DFT results

At the the study of a molecule's splitting in DFT (r2SCAN, on a path from the gas that only a learned potential relaxed) level, the (110) surface of cubic La3PI3 [I4132] (remark: on the LaI side of (110)) shows a r2SCAN E_act for surface dissociation of H2 (gas-phase initial state) of 0 eV. According to DFT-r2SCAN, the (010) surface of orthorhombic HfNbNi6 [Pmm2] (remark: on the HfNi3 side of (010), O next to Hf, H to Hf and Ni) has a DFT-r2SCAN reaction barrier for H2O dissociation from the adsorbed molecular precursor of 0.40 eV and a transition-state energy ETS for dissociative adsorption of H2O (r²SCAN) of -0.633 eV.